When theta-aluminium oxide (+1.5% uniaxial strain along [010]) is calculated with PBE0@PBE, the computed smallest direct gap is 7.167 eV. In experiments on unstrained Al2O3 (α (sapphire), R-3c), the band gap is 8.8 eV.

When W₂CrO₉ (space group Cmmm, orthorhombic) is calculated with GGA-PBE, the mean atomic volume is 14.6 Å3/atom.

When ordered Ba₀.₅Sr₀.₅ZrO₃ (space group P4/mmm, tetragonal) (-1.5% biaxial strain in the (001) plane) is calculated with rigid-ion Morse (force field), the energy difference ΔE with respect to the unstrained lattice is 9.549 meV per atom and the mean in-plane stress (negative in compression) is -7.258 GPa.

We ran WC on TaWRu₂Co₂ (space group Imm2, orthorhombic) and found that its computed bandgap energy is 0.00 eV.

We ran LDA on Suzuki-type Li₆FeCl₈ (remark: doubtful) and found that its density of states N(E) averaged over approximately EF ± 0.4 eV is 0.255 states/eV per atom and its spin polarization near EF is -99.24 %.

When Fe₂TiO₅ (iron(III) titanate) (space group Cmc2₁, orthorhombic) (+3% uniaxial strain along [100]) is calculated with LAK, the highest spin moment of any atom is 4.140 μB.

When cubic perovskite CaMoO₃ (space group Pm-3m, cubic) (at 12 GPa) is calculated with GGA-PBEsol, the computed bandgap energy is 0.00 eV.

When Sn₂HfRuO₆ (space group P4/mmm, tetragonal) (at 8 GPa) is calculated with GGA-PBEsol, the computed bandgap energy is 0.00 eV.

When Li₂InSb (space group P4/mmm, tetragonal) (+1.6% biaxial strain in the (001) plane) is calculated with SCAN (remark: doubtful: the k-mesh, or the interpolation on it, may be too coarse), the mean atomic volume is 20.1 Å3/atom.

We ran TPSS on CrN (chromium mononitride) (space group I4/mmm, tetragonal) and found that its computed bandgap energy is 0.00 eV.

We ran GGA-PBEsol on Ag₉InSn₂ (space group P-6m2, hexagonal) (-2.4% biaxial strain in the (11-20) plane) and found that its density of states N(E) averaged over approximately EF ± 0.4 eV is 0.318 states/eV per atom.

We ran GGA-PBEsol on Sr₃Hf₂SnO₉ (space group P-3m1, trigonal) (+0.8% biaxial strain in the (0001) plane) and found that its a is 5.821 Å, its lattice constant c is 7.028 Å, its density is 7.105 g/cm^3, its average distance from each atom to its closest neighbor is 2.214 Å, its shortest Hf nearest-neighbour distance is 2.047 Å and its maximum distance from Hf to its first-shell neighbors is 2.052 Å.

We ran GGA-PBEsol on L10 CoPt (no spin) (remark: doubtful: it includes the strain energy of another functional's geometry) and found that its total energy with respect to the ferromagnetically initialised solution is 326.1 meV per Co atom.

We ran GGA-PBE on ordered W₀.₈Mo₀.₂N (space group Cm, monoclinic) (+2% uniaxial strain along [100]) and found that its maximum distance from W to its first-shell neighbors is 2.266 Å and its average transverse strain is -0.658 %.

When HfSi (hafnium monosilicide) (space group Fm-3m, cubic) is calculated with r²SCAN (remark: doubtful), the mean Fermi speed is 4.316 10⁵ m/s.

When Pb₂TiO₄ (space group I4/mmm, tetragonal) is calculated with GGA-PBE, the computed bandgap energy is 1.26 eV.